Calculated properties

At the r2SCAN level, an In atom (bonded to 5 O; 2.68 Å from the defect) at interstitial H (charge -1; as H on metal; nearest metals Zn at 1.6 Å, In at 2.0 Å, In at 2.7 Å, Zn at 2.7 Å and Zn at 2.8 Å) in amorphous In-Zn-O with In:Zn = 1:1 (remark: such values missed their lab check, which had only other elements; a learned potential made the glass; usually not the lowest form at this charge; includes a lasting rearrangement of the glass; the sign means little, as η is near 1) shows a C_Q (e²qQ/h) of ¹¹⁵In of -159 MHz and an electric-field-gradient (EFG) asymmetry η of 0.98.